Q: What does optB88-vdW//rev-vdW-DF2 give for PH<sub>3</sub>* → PH<sub>2</sub>* + H* on Mo(110) (remark: the same calculation in rev-vdW-DF2 missed its lab check; no saddle, as the path falls straight to the products; a reactant or product has no intact minimum; further bonds break past the saddle)?
A: The energy of the highest point on the proposed path relative to the gas-phase reactant is -1.60 eV.

Task: estimate the r²SCAN+rVV10//rev-vdW-DF2 result for the reaction cyclo[C(CH3)(SiI3)CHCHCHCH]* → cyclo[C(CH3)(SiI2)CHCHCHCH]* + I* on Sc/Si-terminated ScSi(010) (axes c < a < b) (remark: the same calculation in rev-vdW-DF2 missed its lab check; it probably has a faster way to split; no saddle, as the path falls straight to the products; a reactant or product has no intact minimum).
Answer: energy of the highest point on the proposed path relative to the gas-phase reactant -3.14 eV

Task: estimate the RPBE//rev-vdW-DF2 result for the reaction SiH3CH3* → SiH2CH3* + H* on Ru(0001) (remark: it probably has a faster way to split; no saddle was found on the path; a reactant or product has no intact minimum).
Answer: energy of the highest point on the proposed path relative to the gas-phase reactant -1.42 eV

Task: estimate the optB88-vdW//rev-vdW-DF2 result for SiClI<sub>3</sub>(ads) → SiClI<sub>2</sub>(ads) + I(ads) on C54-TiSi<sub>2</sub>(131) (Si/Ti termination, a < b < c) (remark: the same calculation in rev-vdW-DF2 missed its lab check; it probably has a faster way to split; no saddle, as the path falls straight to the products; a reactant or product has no intact minimum).
Answer: energy of the highest point on the proposed path relative to the gas-phase reactant -2.90 eV

Task: estimate the optB88-vdW//rev-vdW-DF2 result for the reaction Cu(dmap)2* → Cu(dmap)* + dmap* on Al-terminated θ-CuAl2(001) precovered with 1.6 dmap per nm² (1.83 nm² cell, dmap: 1-dimethylamino-2-propoxide) (remark: the same calculation in rev-vdW-DF2 missed its lab check on clean surfaces' barriers; the surface itself rearranges; the layer rearranges into a higher form than its reference, and a lower one may exist; the barrier may be far too high, as the top wasn't joined to the reactant; no saddle, as the path falls straight to the products).
Answer: energy of the highest point on the proposed path relative to the gas-phase reactant -3.20 eV

Task: estimate the optB88-vdW//rev-vdW-DF2 result for SiH<sub>2</sub>F<sub>2</sub>* → SiHF<sub>2</sub>* + H* on Rh(111) (remark: the same calculation in rev-vdW-DF2 missed its lab check; it probably has a faster way to split; no saddle was found on the path; a reactant or product has no intact minimum).
Answer: energy of the highest point on the proposed path relative to the gas-phase reactant -0.25 eV

Task: estimate the RPBE//rev-vdW-DF2 result for ZnCl<sub>2</sub>* → ZnCl* + Cl* on W(110) (remark: no saddle was found on the path; a reactant or product has no intact minimum).
Answer: energy of the highest point on the proposed path relative to the gas-phase reactant -1.20 eV

Task: estimate the optB88-vdW//rev-vdW-DF2 result for the elementary step Co(CO)<sub>3</sub>(NO)* + * → Co(CO)<sub>2</sub>(NO)* + CO* on Co(0001) (remark: the same calculation in rev-vdW-DF2 missed its lab check; it probably has a faster way to split; no saddle, as the path falls straight to the products).
Answer: energy of the highest point on the proposed path relative to the gas-phase reactant -2.53 eV

Q: What does r²SCAN+rVV10//rev-vdW-DF2 give for MoF<sub>5</sub>(a) → MoF<sub>4</sub>(a) + F(a) on Si-terminated t-MoSi<sub>2</sub>(112) predosed to a coverage of 7.3 H atoms/nm² (A = 1.24 nm²) (remark: the same calculation in rev-vdW-DF2 missed its lab check on clean surfaces' barriers; the layer rearranges into a higher form than its reference, and a lower one may exist; no saddle, as the path falls straight to the products; further bonds break past the saddle)?
A: The energy of the highest point on the proposed path relative to the gas-phase reactant is -2.57 eV.

Q: What does RPBE//rev-vdW-DF2 give for SiClI<sub>3</sub>(ads) → SiI<sub>3</sub>(ads) + Cl(ads) on TiSi(210) (Si termination, b < c < a setting) (remark: an earlier saddle may be higher; it probably has a faster way to split; no saddle was found on the path)?
A: The energy of the highest point on the proposed path relative to the gas-phase reactant is -0.21 eV.

Task: estimate the rev-vdW-DF2 result for O<sub>3</sub>* → O<sub>2</sub>* + O* on Ir(211) (remark: this method missed its lab check; it probably has a faster way to split; no saddle, as the path falls straight to the products).
Answer: energy of the highest point on the proposed path relative to the gas-phase reactant -3.57 eV

Q: What does rev-vdW-DF2 give for the reaction Cl2* → 2 Cl* on Si-terminated CoSi2(111) (remark: this method missed its lab check; no saddle, as the path falls straight to the products; a reactant or product has no intact minimum)?
A: The energy of the highest point on the proposed path relative to the gas-phase reactant is -0.44 eV.

Task: estimate the rev-vdW-DF2 result for the reaction RuO4* → RuO3* + O* on Al-terminated RuAl(100) precovered with 2.8 CH3CH(CH2)CH3 per nm² (A = 1.07 nm²) (remark: this method missed its lab check on clean surfaces' barriers; the barrier may be too high, as the path starts above the reactants' lowest state; no saddle, and the path may rise further).
Answer: energy of the highest point on the proposed path relative to the gas-phase reactant -6.71 eV